DFT results

the reaction CH2C(O)O* → CHC(O)O* + H* on Rh(211) by r2SCAN+rVV10//rev-vdW-DF2 (remark: not checked against measurements; the slab's lower magnetic state isn't used) => reaction energy (each species adsorbed separately) -0.05 eV
NH$_{2}$/NH-terminated amorphous Si$_{3}$N$_{4}$ (4.3 NH$_{2}$/nm², 4.3 NH/nm²), reaction N-H* + MoCl5 → N-MoCl4* + HCl at a full inhibitor layer of benzenethiol (bound by PhSH + NH2* → C6H5S* + NH3; 3.4 per nm²), less one molecule per cell,, 1.16 nm² supercell by rev-vdW-DF2//r2SCAN+rVV10 (remark: not checked against measurements; its edge-sharing tetrahedra may be unusually reactive; one patch of a glass that a learned potential made; the slab has a lower form) => reaction energy (from the separated reactants to the separated products) -0.94 eV
Al(111) whose terrace holds 3.6 I atoms per nm², etch step *AlI + *I → AlI2(g) (the Al is an adatom, and takes I from the terrace), 1.10 nm² surface cell by r2SCAN+rVV10 (remark: not checked against measurements; another form of the site takes a further ligand with no barrier; other bonds change too) => reaction energy (to the adsorbed products, before desorption) -0.30 eV
reaction cyclo[C(CH2)CCCHCH]* → CH2C(C)CHCHC* on Sc/Si-terminated ScSi(010) (axes c < a < b) by r2SCAN+rVV10//rev-vdW-DF2 (remark: not checked against measurements) => reaction energy (each species adsorbed separately) 0.53 eV
Si(111) with a full layer of H, one on each top Si atom, etch step (*Si)GeI3 + H(g) → *Si• + GeHI3(g) (H• breaking the last Ge-Si back bond, from the Ge side), 1.15 nm² surface cell by rev-vdW-DF2//r2SCAN+rVV10 (remark: not checked against measurements; its electronic state is in doubt) => reaction energy (from the separated reactants to the adsorbed products, before desorption) -0.98 eV, desorption energy of the gaseous product 0.42 eV
vitreous SiO$_{2}$, reaction Si-O + HF → Si-F + H-O of one molecule with one Si-O bond, one scissile bond of 1.63 Å selected for a low-lying transition state, with 4 O around the target Si and 2 Si around the leaving O, whose other bond is at 125° to it by r2SCAN on r2SCAN+rVV10 geometries (remark: the same calculation in r2SCAN+rVV10 missed its lab check on reaction energies; a learned potential made the glass) => reaction energy (from the free gas and the empty glass, negative if favourable) -0.73 eV
amorphous TiO$_{2}$ surface with an OH density of 4.1 nm⁻², reaction [C5H13O2Si]* + Ru(tmm)(CO)3 → [C5H13O2Si]Ru(tmm)(CO)2* + CO (Ru(tmm)(CO)3 = tricarbonyl(trimethylenemethane)ruthenium) at a full inhibitor layer of trimethoxy(propyl)silane (bound by Si(nPr)(OMe)3 + H* → SiC5H13O2* + CH4O; 2.0 per nm²), 1.46 nm² supercell by HSE06-D3(BJ)//r2SCAN+rVV10 (remark: not checked against measurements; one patch of a glass that a learned potential made) => reaction energy (from the separated reactants to the adsorbed products) 0.71 eV, reaction energy (from the separated reactants to the separated products) 0.92 eV
hydrogenated a-SiCN containing 21 atom % H (Si$_{46}$N$_{32}$C$_{26}$H$_{28}$ supercell), reaction Si-C + HF → Si-F + H-C of one molecule with one Si-C bond, at a representative 1.88 Å Si–C bond, with the attacked Si coordinated by 4 C, and the leaving C by 1 H and 3 Si at 92°, 113° and 137° to that bond by PBE0-D3(BJ) on r2SCAN+rVV10 geometries (remark: the same calculation in r2SCAN+rVV10 missed its lab check on reaction energies; the glass is a bond-switching model; this glass's gap and easiest reactions may be those of defects) => reaction energy (from the free gas and the empty glass, negative if favourable) 0.29 eV